Calculated properties

LAK on r²SCAN geometries predicts that a Zn atom (bonded to 5 O; to 4 O without the defect; 3.97 Å from the defect) at an O vacancy (charge +2; the missing O was bonded to 2 Ga and 1 Zn; nearest metals Ga at 2.0 Å, Ga at 2.1 Å, Zn at 2.5 Å, Ga at 3.3 Å and Ga at 3.4 Å) in amorphous Ga-Zn oxide (Ga:Zn = 1:1) (remark: such values missed their lab check; a learned potential made the glass) has a ⁶⁷Zn quadrupole coupling C_Q (eQV_zz/h) of -26.3 MHz. LAK on r²SCAN geometries predicts that a Zn atom (bonded to 4 O; 3.88 Å from the defect) at an O vacancy (charge 0; the missing O was bonded to 2 Ga and 2 Zn; nearest metals Ga at 1.5 Å, Zn at 1.6 Å, Zn at 2.3 Å, Ga at 2.7 Å and Ga at 3.5 Å) in amorphous In-Ga-Zn oxide (In:Ga:Zn = 1:3:6) (remark: such values missed their lab check; a learned potential made the glass) has a ⁶⁷Zn quadrupole coupling C_Q (eQV_zz/h) of -25.8 MHz. r2SCAN predicts that a Zn atom (bonded to 3 O and 1 H; to 4 O without the defect; 1.73 Å from the defect) at an O vacancy with one H 3.4 Å away (charge -1; as H on metal; the missing O was bonded to 3 In and 1 Zn; the metals nearest to the vacant site are In at 1.7 Å, Zn at 2.0 Å, Zn at 2.2 Å, Zn at 2.7 Å and Zn at 3.0 Å) in amorphous indium-zinc oxide (1:3 In:Zn) (remark: such values missed their lab check; a learned potential made the glass; it may ionize in a larger cell; metals trap two of the electrons, and in HSE06 such forms are almost never as stable as charge +1) has a ⁶⁷Zn quadrupole coupling C_Q (eQV_zz/h) of 14.0 MHz and a quadrupolar asymmetry of 0.83. LAK on r²SCAN geometries gives a Zn atom (bonded to 4 O; 3.86 Å from the defect) at interstitial H (charge +1; as a hydroxyl; nearest metals Zn at 2.4 Å, In at 2.6 Å, In at 2.7 Å, In at 2.8 Å and Zn at 2.8 Å) in amorphous indium-zinc oxide (5:1 In:Zn) (remark: such values missed their lab check; a learned potential made the glass) a ⁶⁷Zn quadrupole coupling C_Q (eQV_zz/h) of 24.9 MHz. r²SCAN with semicore states gives a Zn atom (bonded to 4 O at 1.93 to 2.08 Å) in amorphous gallium-zinc oxide (1:2 Ga:Zn) (no defects, quench #5) (remark: such values missed their lab check; a learned potential made the glass) a ⁶⁷Zn quadrupole coupling C_Q (eQV_zz/h) of 26.2 MHz. LAK on r²SCAN geometries predicts that a Zn atom (bonded to 4 O at 1.92 to 2.02 Å) (the higher in coupling of 2 such) in amorphous indium-zinc oxide (1:1 In:Zn) (no defects, quench #7) (remark: such values missed their lab check; a learned potential made the glass) has a ⁶⁷Zn quadrupole coupling C_Q (eQV_zz/h) of 25.2 MHz. LAK on r²SCAN geometries predicts that a Zn atom (bonded to 4 O; 3.58 Å from the defect) at an O vacancy holding one H (charge +1; as H on metal; the missing O was bonded to 1 Ga and 3 Zn; nearest metals Zn at 1.8 Å, Zn at 2.0 Å, Zn at 2.3 Å, Ga at 2.9 Å and Zn at 3.4 Å) in amorphous In-Ga-Zn oxide (In:Ga:Zn = 2:1:3) (remark: such values missed their lab check; a learned potential made the glass) has a ⁶⁷Zn quadrupole coupling C_Q (eQV_zz/h) of 19.6 MHz. LAK on r²SCAN geometries predicts that a Zn atom (bonded to 5 O at 1.91 to 2.36 Å) in amorphous indium-zinc oxide (2:1 In:Zn) (no defects, quench #8) (remark: such values missed their lab check; a learned potential made the glass) has a ⁶⁷Zn quadrupole coupling C_Q (eQV_zz/h) of -23.2 MHz. r2SCAN predicts that a Zn atom (bonded to 4 O; 2.95 Å from the defect) at an O vacancy holding one H (charge +1; as H on metal; the missing O was bonded to 2 In and 1 Zn; nearest metals Zn at 2.0 Å, In at 2.1 Å, In at 2.5 Å, Zn at 2.8 Å and Zn at 3.2 Å) in amorphous indium-zinc oxide (1:5 In:Zn) (remark: such values missed their lab check; a learned potential made the glass) has a ⁶⁷Zn quadrupole coupling C_Q (eQV_zz/h) of 35.0 MHz and a quadrupolar asymmetry of 0.22. r2SCAN predicts that a Zn atom (bonded to 3 O and 1 H; to 4 O without the defect; 1.66 Å from the defect) at an O vacancy holding one H (charge -1; as H on metal; the missing O was bonded to 1 In, 1 Ga and 2 Zn; nearest metals In at 2.0 Å, Zn at 2.0 Å, Zn at 2.1 Å, Ga at 2.2 Å and Zn at 3.4 Å) in amorphous In-Ga-Zn oxide (In:Ga:Zn = 1:1:2) (remark: such values missed their lab check; a learned potential made the glass; metals trap two of the electrons, and in HSE06 such forms are almost never as stable as charge +1) has a ⁶⁷Zn quadrupole coupling C_Q (eQV_zz/h) of -20.0 MHz and a quadrupolar asymmetry of 0.88. HSE06 on r²SCAN geometries gives a Zn atom (bonded to 4 O; to 5 O without the defect; 2.25 Å from the defect) at an O vacancy holding two H (charge +2; as one H on metal and a hydroxyl; the missing O was bonded to 2 In and 2 Zn; nearest metals In at 1.9 Å, Zn at 2.1 Å, Zn at 2.2 Å, In at 2.6 Å and Zn at 3.7 Å) in amorphous In-Ga-Zn oxide (In:Ga:Zn = 5:1:3) (remark: such values missed their lab check; a learned potential made the glass) a ⁶⁷Zn quadrupole coupling C_Q (eQV_zz/h) of 12.4 MHz. HSE06 on r²SCAN geometries predicts that a Zn atom (bonded to 4 O; 2.87 Å from the defect) at interstitial H (charge +1; as a hydroxyl; nearest metals Ga at 2.4 Å, Ga at 2.4 Å, Ga at 2.8 Å, Zn at 2.9 Å and Ga at 3.0 Å) in amorphous In-Ga-Zn oxide (In:Ga:Zn = 1:4:1) (remark: such values missed their lab check; a learned potential made the glass) has a ⁶⁷Zn quadrupole coupling C_Q (eQV_zz/h) of 25.9 MHz. r²SCAN with semicore states gives a Zn atom (bonded to 4 O at 1.89 to 2.00 Å) in amorphous In-Ga-Zn-O (In:Ga:Zn = 1:2:1) (no defects, quench #7) (remark: such values missed their lab check; a learned potential made the glass) a ⁶⁷Zn quadrupole coupling C_Q (eQV_zz/h) of 40.2 MHz. LAK on r²SCAN geometries gives a Zn atom (bonded to 4 O; 3.53 Å from the defect) at an O vacancy holding one H (charge +1; as H on metal; the missing O was bonded to 3 In and 1 Zn; nearest metals In at 2.2 Å, In at 2.3 Å, Zn at 2.7 Å, In at 2.7 Å and Zn at 3.6 Å) in amorphous In-Ga-Zn-O (In:Ga:Zn = 10:1:1) (remark: such values missed their lab check; a learned potential made the glass) a ⁶⁷Zn quadrupole coupling C_Q (eQV_zz/h) of 20.6 MHz. HSE06 on r²SCAN geometries predicts that a Zn atom (bonded to 4 O; 2.37 Å from the defect) at interstitial H (charge -1; as H on metal; nearest metals Zn at 1.7 Å, Zn at 2.0 Å, Zn at 2.4 Å, Zn at 2.5 Å and Zn at 2.9 Å) in amorphous gallium-zinc oxide (1:5 Ga:Zn) (remark: such values missed their lab check; a learned potential made the glass; usually not the lowest form at this charge; the sign means little, as η is near 1) has a ⁶⁷Zn quadrupole coupling C_Q (eQV_zz/h) of -23.1 MHz. LAK on r²SCAN geometries predicts that a Zn atom (bonded to 4 O; 3.10 Å from the defect) at an O vacancy (charge +2; the missing O was bonded to 2 Ga and 1 Zn; nearest metals Ga at 2.3 Å, Ga at 2.5 Å, Ga at 2.6 Å, Zn at 3.1 Å and Ga at 3.4 Å) in amorphous Ga-Zn oxide (Ga:Zn = 2:1) (remark: such values missed their lab check; a learned potential made the glass) has a ⁶⁷Zn quadrupole coupling C_Q (eQV_zz/h) of 21.0 MHz. LAK on r²SCAN geometries gives a Zn atom (bonded to 4 O at 1.94 to 2.00 Å) in amorphous gallium-zinc oxide (5:1 Ga:Zn) (no defects, quench #7) (remark: such values missed their lab check; a learned potential made the glass) a ⁶⁷Zn quadrupole coupling C_Q (eQV_zz/h) of 15.9 MHz. r2SCAN gives a Zn atom (bonded to 4 O; 2.61 Å from the defect) at interstitial H (charge +1; as a hydroxyl; nearest metals Zn at 2.4 Å, Zn at 2.5 Å, Zn at 2.6 Å, In at 2.7 Å and Zn at 3.0 Å) in amorphous indium-zinc oxide (1:2 In:Zn) (remark: such values missed their lab check; a learned potential made the glass) a ⁶⁷Zn quadrupole coupling C_Q (eQV_zz/h) of 23.3 MHz and a quadrupolar asymmetry of 0.47. HSE06 on r²SCAN geometries gives a Zn atom (bonded to 5 O; 3.85 Å from the defect) at an O vacancy holding one H (charge +1; as H on metal; the missing O was bonded to 1 Ga and 2 Zn; nearest metals Ga at 1.8 Å, Zn at 2.1 Å, Zn at 2.8 Å, Zn at 3.2 Å and Zn at 3.3 Å) in amorphous In-Ga-Zn-O (In:Ga:Zn = 1:1:4) (remark: such values missed their lab check; a learned potential made the glass) a ⁶⁷Zn quadrupole coupling C_Q (eQV_zz/h) of 16.5 MHz. LAK on r²SCAN geometries predicts that a Zn atom (bonded to 5 O; 3.03 Å from the defect) at an O vacancy with one H 3.7 Å away (charge -1; as H on metal; the missing O was bonded to 2 In and 2 Zn; the metals nearest to the vacant site are Zn at 1.8 Å, In at 2.0 Å, Zn at 2.3 Å, In at 2.7 Å and In at 3.4 Å) in amorphous In-Ga-Zn oxide (In:Ga:Zn = 5:1:6) (remark: such values missed their lab check; a learned potential made the glass; it may ionize in a larger cell; metals trap two of the electrons, and in HSE06 such forms are almost never as stable as charge +1) has a ⁶⁷Zn quadrupole coupling C_Q (eQV_zz/h) of 18.6 MHz. HSE06 on r²SCAN geometries gives a Zn atom (bonded to 4 O and 1 H; to 4 O without the defect; 2.08 Å from the defect) at interstitial H (charge -1; as H on metal; nearest metals In at 1.8 Å, Zn at 2.1 Å, Ga at 2.7 Å, Zn at 3.1 Å and Ga at 3.5 Å) in amorphous In-Ga-Zn-O (In:Ga:Zn = 3:2:1) (remark: such values missed their lab check; a learned potential made the glass; usually not the lowest form at this charge) a ⁶⁷Zn quadrupole coupling C_Q (eQV_zz/h) of 23.9 MHz. LAK on r²SCAN geometries predicts that a Zn atom (neighbours O at 1.99, 2.00 and 2.13 Å; H at 1.65 Å; nearest metal Zn at 2.64 Å; 1.65 Å from the defect) at an O vacancy holding one H (charge -1; as H on metal; the missing O was bonded to 2 Ga and 2 Zn; nearest metals Ga at 1.6 Å, Zn at 1.7 Å, Zn at 2.0 Å, Ga at 2.5 Å and Zn at 3.4 Å) in amorphous InGaZnO₄ generated with a cooling rate of 3 K/ps (remark: such values missed their lab check; a learned potential made the glass; it may ionize in a larger cell; metals trap two of the electrons, and in HSE06 such forms are almost never as stable as charge +1) has a ⁶⁷Zn quadrupole coupling C_Q (eQV_zz/h) of 14.9 MHz and a quadrupolar asymmetry of 0.56. HSE06 on r²SCAN geometries predicts that a Zn atom (neighbours O at 2.04, 2.05, 2.05 and 2.27 Å; H at 1.92 Å; nearest metal In at 3.13 Å; 1.92 Å from the defect) at interstitial H (charge -1; as H on metal; nearest metals Zn at 1.9 Å, In at 1.9 Å, In at 2.1 Å, In at 3.1 Å and In at 3.2 Å) in amorphous In-Ga-Zn-O (In:Ga:Zn = 3:1:1) (remark: such values missed their lab check; a learned potential made the glass; usually not the lowest form at this charge; includes a lasting rearrangement of the glass) has a ⁶⁷Zn quadrupole coupling C_Q (eQV_zz/h) of 19.9 MHz and a quadrupolar asymmetry of 0.68. LAK on r²SCAN geometries predicts that a Zn atom (bonded to 3 O; to 4 O without the defect; 2.50 Å from the defect) at an O vacancy holding one H (charge +1; as H on metal; the missing O was bonded to 2 In, 1 Ga and 1 Zn; nearest metals Ga at 1.9 Å, In at 2.3 Å, Zn at 2.5 Å, In at 2.7 Å and In at 3.9 Å) in amorphous In-Ga-Zn-O (In:Ga:Zn = 4:1:1) (remark: such values missed their lab check; a learned potential made the glass; the sign means little, as η is near 1) has a ⁶⁷Zn quadrupole coupling C_Q (eQV_zz/h) of 46.0 MHz.